Formula & Symmetry & Case & Functional & Remark & Result \\
\hline
W native oxide, modeled as a-WO$_{3}$ with 4.1 OH/nm² & - & inhibitor layer of butylphosphonic acid (bound by BuPO3H2 + OH* → PC4H10O3* + H2O), slab cell with a surface area of 1.46 nm² & optB88-vdW//r2SCAN+rVV10 & r2SCAN+rVV10 missed its lab check on layers' densities and losses; one patch of a glass that a learned potential made & reaction energy per molecule for raising the grafting density from 0 to 0.7 nm⁻² -1.31 eV \\
amorphous In-Ga oxide (In:Ga = 3:1) & - & Ga atom (bonded to 4 O; 3.65 Å from the defect) at interstitial H (charge -1; as H on metal; nearest metals In at 1.8 Å, In at 2.0 Å, Ga at 2.4 Å, In at 2.9 Å and In at 3.5 Å) & DFT-r2SCAN & such values missed their lab check; a learned potential made the glass; usually not the lowest form at this charge; includes a lasting rearrangement of the glass & ⁷¹Ga quadrupole coupling C_Q (eQV_zz/h) 21.7 MHz; η (EFG) 0.25 \\
Pt vacancy (V_Pt) in an unsupported 1T-PtS$_{2}$ monolayer & - & - & DFT-HSE06 & the spin is unsure; may be a broken-symmetry spin state; such sites, shapes and spins missed their lab check & net spin polarization N_↑ − N_↓ in the +2 charge state 0.0 μ_B \\
α-quartz SiO2 & P3221 & B on Si's site next to S on O's site, charge -1, atom: Si with 3 O at 1.63 to 1.64 Å and 1 S at 2.04 Å, 2.0 Å from the defect & PBEsol ΔSCF on r2SCAN geometries & such values missed their lab check; the frozen core may make Si's shifts 10 to 20% too large & Si 2p core-level binding energy shift from the defect-free crystal -1.63 eV \\